{"formula": "Ga₃WTi₄", "sg": "I4/mmm", "xc": "DFT (r2SCAN)", "remark": "metallic, and in good metals electrons carry most of the heat", "bulk over shear modulus": 2.82, "longitudinal sound speed [km/s]": 5.27, "transverse sound speed [km/s]": 2.58, "mean sound speed [km/s]": 2.90, "Debye temperature [K]": 346, "minimum lattice thermal conductivity [W/(m K)]": 0.93}
{"formula": "AgMg₅Y", "sg": "Cmcm", "xc": "DFT (r2SCAN)", "remark": "metallic, and in good metals electrons carry most of the heat", "bulk over shear modulus": 1.98, "longitudinal sound speed [km/s]": 4.92, "transverse sound speed [km/s]": 2.70, "mean sound speed [km/s]": 3.01, "Debye temperature [K]": 316, "minimum lattice thermal conductivity [W/(m K)]": 0.71}